First-principles data

HSE run on InGaAsBi [P3m1, no. 156] finished: volume = 30.2 Å³ per atom
r²SCAN run on GaGeO3 [P-31m, no. 162] finished: volume = 12.6 Å³ per atom
HSE run on Hf4PbSiAs6 [I-42m] finished: calculated band gap = 0.00 eV
GGA-PBEsol run on YHfZr2N [P4/mmm, no. 123], on the lattice of ScHfZr2N finished: density of states within about 0.2 eV of the Fermi level = 0.917 states/eV per atom, Drude plasma energy (mean over directions) = 4.462 eV, Drude plasma energy (in the basal plane) = 4.588 eV, Drude plasma energy (along c) = 4.196 eV, resistivity times mean free path, ρλ (mean over directions) = 9.920 10⁻¹⁶ Ω m², resistivity times mean free path, ρλ (in the basal plane) = 9.416 10⁻¹⁶ Ω m²